{"compound": "Se₃TeZn₄", "space_group": "Pmm2", "system": "substitutional I on the Te site (I(Te)), 1 in every 4 substituted", "method": "r2SCAN+D3(BJ)", "unit-cell parameter a [Å]": 4.241, "b lattice parameter [Å]": 8.385, "c [Å]": 5.286, "avg. dopant–NN distance (4 neighbors) [Å]": 2.827, "relative change in volume per atom [%]": -0.419}
{"compound": "AuS₂Sc₄Se", "space_group": "P2/m", "system": "neutral Sc-site vacancy (V(Sc)) (next to 1 Au, 3 S and 2 Se), cell size N_atoms = 32", "method": "r2SCAN meta-GGA", "near-Fermi-level density of states (DOS, window half-width ≈ 0.4 eV) [states/eV per atom]": 0.540}
{"compound": "Al₃Ir", "space_group": "P6₃/mmc", "system": "substitutional In on the Al site (In(Al)) (3-fold site), 16.7% In-doped", "method": "r2SCAN meta-GGA", "unit-cell parameter a [Å]": 4.409, "c [Å]": 7.738, "avg. dopant–NN distance (3 neighbors) [Å]": 2.546, "relative change in volume per atom [%]": 6.502}
{"compound": "Al₃Np", "space_group": "Pm3̄m", "system": "neutral Np-site vacancy (V(Np)), cell size N_atoms = 32", "method": "DFT (PBEsol)", "mean outward displacement of first-shell atoms from the defect site [Å]": -0.089, "largest atomic shift in the host crystal [Å]": 0.089}
{"compound": "Ga4Al4P7As", "space_group": "R3m", "system": "Si substituting for Al (site 4 of 4), 1 in 12", "method": "r2SCAN meta-GGA", "unit-cell parameter a [Å]": 3.881, "c [Å]": 75.70, "avg. dopant–NN distance (4 neighbors) [Å]": 2.299, "relative change in volume per atom [%]": -0.610}
{"compound": "Co₂FeMnNi₆", "space_group": "P2₁/m", "method": "HSE06 hybrid DFT", "remark": "doubtful: the run may have ended in a false, metastable or unconverged electronic or spin state", "magnetization M [μB per atom]": 1.56}
{"compound": "Au₂Ga₄Sc₃(001) slab", "space_group": "C2/m", "system": "d_slab = 14.6 Å", "method": "DFT (PBEsol)", "work function [eV]": 4.14}
{"compound": "CaHe2ZrF6", "space_group": "Fm-3m", "system": "neutral Ca vacancy, 40-atom cell", "method": "HSE06 hybrid DFT", "remark": "doubtful: the cell's symmetry or starting geometry may have kept it from a lower structure", "calculated largest energy gap near the Fermi level [eV]": 8.147, "calculated energy separation between the highest filled and lowest empty states [eV]": 0.000, "highest spin moment of any atom [μ_B]": 0.335}